trigonal InSbSe (P-3m1, No. 164) by r2SCAN+rVV10 → heat of formation -0.41 eV/atom
Cs2LiAl3F12 (R-3m) by r2SCAN → heat of formation -3.68 eV/atom
SbSiTe3 (R-3) by HSE06+D3 → heat of formation -0.12 eV/atom
trigonal Cl3N2Nd4 (P-3m1, No. 164) by vdW-DF3-opt2 → heat of formation -1.93 eV/atom
hexagonal AlCHfTa (P63mc, No. 186) by r2SCAN → heat of formation -0.70 eV/atom
CaZn2P2 (P-3m1) by HSE06 → heat of formation -0.81 eV/atom
hexagonal Bi2S6Ta3 (P63/mcm, No. 193) by r2SCAN+rVV10 → heat of formation -1.03 eV/atom
tetragonal Nd4Se3Zn (I4/mmm, No. 139) by r2SCAN → heat of formation -1.70 eV/atom